Simulation summary

MnGe4Se5 [I4], (110) surface, 12.3 Å film
functional: HSE06
total magnetic moment per atom: 0.50 μ_B/atom